DFT results

Q: What does r2SCAN give for Y₂ZrO₅ (Pnma)?
A: The strongest Raman line is 408 cm-1, the strongest Raman line percent of area is 12, the strongest Raman line efficiency is 46 ×10⁻⁹ per cm per sr, the total Raman efficiency is 390 ×10⁻⁹ per cm per sr and the mean electronic permittivity is 4.67.

Q: What does r2SCAN give for calcium fluorotitanate (Fm-3m)?
A: The strongest Raman line is 654 cm-1, the strongest Raman line percent of area is 54, the strongest Raman line efficiency is 43 ×10⁻⁹ per cm per sr, the total Raman efficiency is 79 ×10⁻⁹ per cm per sr and the mean electronic permittivity is 2.05.

Q: What does r²SCAN+rVV10 and r²SCAN give for Te₂SO₇ (Pmn2₁)?
A: The strongest Raman line is 433 cm-1, the strongest Raman line percent of area is 13, the strongest Raman line efficiency is 320 ×10⁻⁹ per cm per sr, the total Raman efficiency is 2400 ×10⁻⁹ per cm per sr and the mean electronic permittivity is 4.10.

Q: What does r2SCAN give for HfSnO₄ (Cmmm)?
A: The strongest Raman line is 624 cm-1, the strongest Raman line percent of area is 35, the strongest Raman line efficiency is 82 ×10⁻⁹ per cm per sr, the total Raman efficiency is 240 ×10⁻⁹ per cm per sr and the mean electronic permittivity is 4.18.

Task: estimate the r2SCAN result for BaSrAg₂S₂F₂ (P4mm).
Answer: strongest Raman line 60 cm-1, strongest Raman line percent of area 43, strongest Raman line efficiency 350 ×10⁻⁹ per cm per sr, total Raman efficiency 820 ×10⁻⁹ per cm per sr and mean electronic permittivity 4.70

Q: What does r2SCAN give for dolomite CaMg(CO3)2 (R-3)?
A: The strongest Raman line is 1105 cm-1, the strongest Raman line percent of area is 43, the strongest Raman line efficiency is 38 ×10⁻⁹ per cm per sr, the total Raman efficiency is 88 ×10⁻⁹ per cm per sr and the mean electronic permittivity is 2.66.

Q: What does r2SCAN give for RhSbS (P2₁3)?
A: The strongest Raman line is 193 cm-1, the strongest Raman line percent of area is 37, the strongest Raman line efficiency is 8900 ×10⁻⁹ per cm per sr, the total Raman efficiency is 24000 ×10⁻⁹ per cm per sr and the mean electronic permittivity is 17.63.

Q: What does r2SCAN give for gallium(II) oxide (Imm2)?
A: The strongest Raman line is 346 cm-1, the strongest Raman line percent of area is 42, the strongest Raman line efficiency is 130 ×10⁻⁹ per cm per sr, the total Raman efficiency is 320 ×10⁻⁹ per cm per sr and the mean electronic permittivity is 4.10.

Q: What does r2SCAN give for SrSnSiO₅ (C2/c)?
A: The strongest Raman line is 308 cm-1, the strongest Raman line percent of area is 33, the strongest Raman line efficiency is 59 ×10⁻⁹ per cm per sr, the total Raman efficiency is 180 ×10⁻⁹ per cm per sr and the mean electronic permittivity is 3.22.

Q: What does r²SCAN+rVV10 and r²SCAN give for Nb₃SBr₇ (P3m1)?
A: The strongest Raman line is 285 cm-1, the strongest Raman line percent of area is 41, the strongest Raman line efficiency is 3000 ×10⁻⁹ per cm per sr, the total Raman efficiency is 7300 ×10⁻⁹ per cm per sr and the mean electronic permittivity is 6.28.

Task: estimate the r²SCAN+rVV10 and r²SCAN result for Rb₂Ga₂P₂S₉ (Pmn2₁).
Answer: strongest Raman line 221 cm-1, strongest Raman line percent of area 15, strongest Raman line efficiency 400 ×10⁻⁹ per cm per sr, total Raman efficiency 2700 ×10⁻⁹ per cm per sr and mean electronic permittivity 3.91

Q: What does r2SCAN give for AgBS₂ (P2₁)?
A: The strongest Raman line is 911 cm-1, the strongest Raman line percent of area is 18, the strongest Raman line efficiency is 660 ×10⁻⁹ per cm per sr, the total Raman efficiency is 3800 ×10⁻⁹ per cm per sr and the mean electronic permittivity is 6.06.